Calculated properties

DFT-PBEsol run on InAl4P4Sb (R3m), +1.5% uniaxial strain along [11-20] finished: strain energy = 1.614 meV atom⁻¹, uniaxial normal stress (compression negative) = 1.493 GPa
SCAN+rVV10 run on gallium arsenide (P4₂/mnm), under biaxial strain of +2.4% in the (001) plane (remark: doubtful: the cell isn't fully relaxed) finished: strain energy = 11.76 meV atom⁻¹, mean in-plane normal stress in the tension-positive convention = 3.021 GPa
GFN1-xTB (tight binding) run on Ga₄P₃As (P3m1), under biaxial strain of -1% in the (11-20) plane finished: strain energy = 1.948 meV atom⁻¹, mean in-plane normal stress in the tension-positive convention = -1.381 GPa
r2SCAN+D4 run on Si₂CN₄ (Aea2), +1% equibiaxial strain in (001), other strain components zero finished: strain energy = 3.526 meV atom⁻¹, mean in-plane normal stress in the tension-positive convention = 4.356 GPa
PET-MAD-S 1.6 (machine-learned potential) run on HfCu₂Rb₂S₄ (C222), -1.5% [001] uniaxial strain finished: strain energy = 1.189 meV atom⁻¹, uniaxial normal stress (compression negative) = -1.047 GPa
AM05 run on Cs2H2FCl3 (Fmm2), -1.2% uniaxial strain along [100] finished: strain energy = 0.242 meV atom⁻¹, uniaxial normal stress (compression negative) = -0.172 GPa
DFT-r2SCAN run on AlIn₃As₄ (R3m), +0.8% [11-20] uniaxial strain finished: strain energy = 0.454 meV atom⁻¹, uniaxial normal stress (compression negative) = 0.670 GPa
r2SCAN+D3(BJ) run on bismuth selenobromide (P6₃mc), +2.25% equibiaxial strain in (0001), other strain components zero finished: strain energy = 7.356 meV atom⁻¹, mean in-plane normal stress in the tension-positive convention = 1.581 GPa